1. Mg3ZnO4 (No. 123), (110) surface, 10.6 Å film: DFT (PBE) conduction band minimum below the vacuum level 2.41 eV
2. rock-salt lead monotelluride, (001) surface, 16.1 Å film: PW91 conduction band minimum below the vacuum level 3.55 eV; vs experimental value: PbTe (Fm-3m): electron affinity = 4.7 eV
3. WSeS (P-3m1), sheet, 2 layers: PBE+D3(BJ) conduction band minimum below the vacuum level 4.25 eV
4. Al2BN3 (No. 36), (100) surface, 8.9 Å film: r2SCAN+D4 conduction band minimum below the vacuum level 1.78 eV
5. MgSnAs2 (No. 160), (11-20) surface, 4.3 Å film: DFT (PBE) conduction band minimum below the vacuum level 4.14 eV
6. B2NP (R3m), (11-20) surface, 5.8 Å film: DFT (PBE) conduction band minimum below the vacuum level 4.20 eV
7. KAgTe (No. 129), (100) surface, 14.2 Å film: DFT (PBEsol) conduction band minimum below the vacuum level 2.70 eV
8. bismuth oxyselenide (No. 139), (101) surface, 11.1 Å film: DFT (PBE) conduction band minimum below the vacuum level 3.14 eV